wurtzite GaN, Au-on-Ga substitution (AuGa), charge +1, spin 3/2, about C3v symmetry, nucleus: Au with 4 N at 2.12 Å, part of the defect and with the most spin | DD-PBE0 on HSE06 geometries (remark: transition-metal guests' couplings missed their lab check; the orbital term is left out, and may be large) | isotropic hyperfine parameter a for ¹⁹⁷Au -125 MHz | ¹⁹⁷Au hyperfine anisotropy parameter (A_∥ − a_iso)/2 0.39 MHz
Si-I, Au–Se defect pair (AuSi–SeSi), charge 0, spin 1/2, about Cs symmetry, nucleus: Au with 3 Si at 2.35 to 2.37 Å and 1 Se at 2.76 Å, part of the defect and with the most spin | r2SCAN on HSE06 geometries (remark: transition-metal guests' couplings missed their lab check; sensitive to the k-mesh; the orbital term is left out, and may be large) | isotropic hyperfine parameter a for ¹⁹⁷Au -46.5 MHz | ¹⁹⁷Au hyperfine anisotropy parameter (A_∥ − a_iso)/2 19.8 MHz